Computed values

Q: What does rev-vdW-DF2 give for the decomposition step of surface-bound cyclic C(CH2CH3)CH2CH2CH2CHCH to cyclic C(CH2CH3)CH2CH2CHCHCH plus adsorbed H on Ru(10-15)?
A: The C-H separation at the saddle point for the dissociating bond is 1.49 Å, the TS imaginary mode frequency with a frozen slab (absolute value) is 775 1/cm, the transition-state net Bader charge of the adsorbate is -0.23 e and the zero-point vibrational energy correction to the forward reaction barrier is -0.12 eV.